Experiment gives AuZn (Pm-3m) a formation enthalpy of -46.1 kJ/mol (298 K). With PBEsol, we obtain for B2 AuZn in Pm-3m a ΔEf of -0.22 eV/atom.

Calculations on orthorhombic silicon diselenide in Ibam (-1.5% biaxial strain in the (001) plane) with rev-vdW-DF2 yield an effective mass of electrons of 0.54 mₑ.